{"compound": "titanium aluminide", "space_group": "Pmmm", "system": "(110) surface plane, 4.7 Å film", "method": "MACE-MPA-0 (machine-learned potential)", "γ_surf [J/m^2]": 1.3}
{"compound": "AuCuSn2", "space_group": "Pnnm", "system": "(001) surface, 4.4 Å film", "method": "GGA-PBEsol", "remark": "doubtful: it includes the strain energy of another functional's geometry", "γ_surf [J/m^2]": 0.8}